tetragonal MnNi7As2 [I4/mmm] by r2SCAN meta-GGA → shortest Ni–As distance 2.33 Å, shortest Mn–Ni distance 2.53 Å, minimum Ni–Ni interatomic distance 2.53 Å
hexagonal RbSc2InS4 [P-6m2] by r2SCAN shifted to the HSE06 gap → calculated E_onset − Eg 1.07 eV, energy at which direct absorption first reaches 10 per micrometre 3.01 eV, α at 589 nm (direct transitions only) 0.00 per μm, theoretical maximum power conversion efficiency of a 0.5 μm thick solar cell from direct absorption 3.6 %
monoclinic Th2IrI2 [C2/m] by r2SCAN+rVV10 → cell volume per atom 33.6 Å³ per atom
cubic AuAs2 [Pa-3] by r2SCAN meta-GGA → CIE L* 80, a* 0.00, CIELAB b* 0.00, chroma (C*ab) 1
orthorhombic Ba2Co3N2 [Cmce] by r2SCAN shifted to the HSE06 gap → calculated E_onset − Eg 0.08 eV, energy at which direct absorption first reaches 10 per micrometre 0.74 eV, α at 589 nm (direct transitions only) 40 per μm, theoretical maximum power conversion efficiency of a 0.5 μm thick solar cell from direct absorption 0.3 %
monoclinic Sr2Zn3Ga [Cm] by r2SCAN meta-GGA → bulk resistivity times mean free path along the axis where the product is largest 30.2 ×10⁻¹⁶ Ω m²
cubic Rb2KInH6 [Fm-3m] by r2SCAN meta-GGA → electron band mass 0.38 m0
tetragonal Nd4Si2O7Se3 [I4_1/amd] by r2SCAN meta-GGA → shortest Si–O distance 1.63 Å, shortest Nd–O distance 2.39 Å, shortest Nd–Se distance 2.95 Å
RhPt3 [Pm-3m] by r2SCAN meta-GGA → magnitude of the spin contribution to the rhodium magnetic moment in the presence of SOC 0.34 μB, magnitude of the spin contribution to the platinum magnetic moment in the presence of SOC 0.17 μB, total spin magnetic moment with spin-orbit coupling 0.83 μB per formula unit
orthorhombic Ba2PdGa5 [Cmcm] by r2SCAN meta-GGA → cell volume per atom 23.8 Å³ per atom
CaMn4O8 [C2/m] by r2SCAN+U → Pugh's ratio B/G 1.70, longitudinal sound velocity vL 6.35 km s⁻¹, S-wave velocity VS 3.65 km s⁻¹, average sound speed v_avg 4.05 km s⁻¹, Debye temperature θD 512 K, minimum lattice contribution to the thermal conductivity 1.4 W/(m·K)
La2FeO5 [Pnma] by r2SCAN+U → mass per unit volume 5.66 g/cm³